Computed values

Within DFT (PBEsol), W3RuIr2 in P4/mmm is found to have a lowest optical phonon at the zone centre (negative if imaginary) of 84.61 cm⁻¹.
Pd2S3Se in P21, No. 4 was studied in DFT (PBEsol), where its lowest optical phonon at the zone centre (negative if imaginary) equals 27.64 cm⁻¹.